DFT results

According to r2SCAN, CaPdIrO6 (P-31c, trigonal) (600 K) has a median mean free path of heat-carrying phonons of 16 nm, a median heat-carrier speed of 2.6 km s⁻¹ and a median relaxation time τ of the heat carriers of 5.7 ps.
At the r²SCAN+rVV10 level, SnP2S6 (R3, rhombohedral) (300 K) shows a κ-weighted median phonon group velocity for transport along the most conductive direction of 2.3 km s⁻¹ and a median τ of heat-carrying phonons along the κ_max direction of 23 ps.